DFT results

K2TeI4 (I4/mmm), neutral potassium vacancy (V(K)), 28-atom supercell, referenced to the pure elements / r²SCAN / E_f: 3.65 eV
Mg3ZnO4 (C2/m), neutral Zn interstitial, 32-atom cell, from the pure elements / GGA-PBEsol / E_f: 5.17 eV
Ba2ScPbO6 (Fm-3m), neutral scandium vacancy (V(Sc)), 40-atom supercell, referenced to the pure elements / GGA-PBEsol / E_f: 13.94 eV
CdHgSe2 (I-42d), neutral Hg vacancy, 32-atom cell, from the pure elements / vdW-DF (remark: doubtful: it includes the strain energy of another functional's geometry) / E_f: 1.47 eV
In5Ga2Sn4 (C2/m), neutral gallium vacancy (V(Ga)), 33-atom supercell, referenced to the pure elements / HSE (remark: doubtful: it includes the strain energy of another functional's geometry) / E_f: 0.05 eV
YPd3Se4 (Pm-3n), neutral palladium antisite on the selenium site (Pd(Se)), 32-atom supercell, referenced to the pure elements / HSE (remark: doubtful: it includes the strain energy of another functional's geometry) / E_f: 2.12 eV
LaGa2Ge2 (P-3m1), neutral gallium vacancy (V(Ga)), 30-atom supercell, referenced to the pure elements / r²SCAN+D3(BJ) (remark: doubtful: it includes the strain energy of another functional's geometry) / E_f: 0.78 eV
CuIn (P63/mmc), neutral Cu-on-In antisite, 24-atom cell, Cu-rich / r²SCAN (remark: doubtful) / E_f: 0.46 eV
InAl4P4As (R3m), neutral arsenic vacancy (V(As)), 40-atom supercell, referenced to the pure elements / r²SCAN / E_f: 4.43 eV
Mg5CuNi2O8 (P4/mmm), neutral magnesium antisite on the nickel site (Mg(Ni)) (site 2 of 2), 32-atom supercell, referenced to the pure elements / r²SCAN (remark: doubtful) / E_f: -3.84 eV
ZnNi2Se4 (I41/amd), neutral Zn-on-Ni antisite, 28-atom cell, from the pure elements / HSE (remark: doubtful: it includes the strain energy of another functional's geometry) / E_f: -0.49 eV
Nb4ZnSi (P4/mcc), neutral niobium vacancy (V(Nb)), 24-atom supercell, referenced to the pure elements / GGA-PBEsol / E_f: 3.38 eV
Hf2PdAg3 (P4mm), neutral silver antisite on the hafnium site (Ag(Hf)) (next to 9 Ag and 1 Pd), 24-atom supercell, referenced to the pure elements / optPBE-vdW / E_f: 0.50 eV
Na2AcBiSe4 (P2/m), neutral interstitial oxygen atom (O(i)), 32-atom supercell, referenced to the pure elements / GGA-PBEsol / E_f: -1.10 eV
Yb4As3 (I-43d), neutral arsenic vacancy (V(As)), 28-site supercell, μ_As at the As-rich limit / r²SCAN / E_f: 1.02 eV
Mg4Au3Ga (P4/mmm), neutral gallium vacancy (V(Ga)), 32-atom supercell, referenced to the pure elements / rMS-RPBEl (remark: doubtful: it includes the strain energy of another functional's geometry) / E_f: 0.15 eV